Calculated properties

According to RPBE//rev-vdW-DF2, the H-transfer step from adsorbed CH2OH to the Rh(100) surface, CH2OH* → CHOH* + H* has an activation barrier relative to the adsorbed reactant of 0.25 eV. At the rev-vdW-DF2 level, the reaction Hf(N(CH3)2)Cp(NH)* → Hf(N(CH3)2)(Cp)* + NH* on Hf/N-terminated HfN(100) (remark: this method missed its lab check) shows an activation barrier relative to the adsorbed reactant of 2.07 eV. At the optB88-vdW//rev-vdW-DF2 level, the reaction Mo(CH2CHCH2)Cp(CO)2* → Mo(cyclo[CCHCHCHCH])(CH2CHCH2)(CO)2* + H* on Mo(321) precovered with 10.8 O per nm² (slab area 1.67 × 10⁻¹⁴ cm² per cell) (remark: the same calculation in rev-vdW-DF2 missed its lab check on clean surfaces' barriers; an adsorbed state may be short-lived; it may split as it lands; the barrier may be far too high, as the path may not begin at the reactant's lowest pose) shows an activation barrier relative to the adsorbed reactant of 1.11 eV. According to r²SCAN+rVV10//rev-vdW-DF2, the reaction Ru(C2H5)Cp(CO)2* → Ru(cyclo[CCHCHCHCH])(C2H5)(CO)2* + H* on Ru(0001) precovered with 10.1 O per nm² (slab area 1.59 × 10⁻¹⁴ cm² per cell) (remark: the same calculation in rev-vdW-DF2 missed its lab check on clean surfaces' barriers) has an activation barrier relative to the adsorbed reactant of 1.51 eV.